Simulation summary

According to DFT-HSE06, the potassium niobium oxide KNbO3 [P4mm, No. 99] has a theoretical VBM–CBM gap of 2.90 eV.